{"compound": "Heusler LiAg2Sn", "space_group": "Fm-3m, cubic", "method": "PBE", "minimum optical phonon frequency ω_min at the Γ point (imaginary modes negative) [cm-1]": 80.64}
{"compound": "CsCl-type thallium monoiodide", "space_group": "Pm-3m, cubic", "method": "LDA", "remark": "doubtful", "hole effective mass (harmonic mean over directions) [m_e]": 0.261}